Formula  Symmetry  System  Theory  Result
CsKBr2  -  (11-20) surface slab, film thickness ~7 Å  PBE0@PBE  E_vac − E_VBM 6.72 eV
NaAgTiWO6  R3  -  MS2  cell volume per atom 11.4 Å³/atom
IrCoGeSi  P21  (001) surface, 4.7 Å film  DFT (r2SCAN)  work function Φ 4.75 eV
NbSTe  R3m  sheet, 1 layer  rev-vdW-DF2  DOS within ~0.2 eV of E_F 1.168 states/eV per atom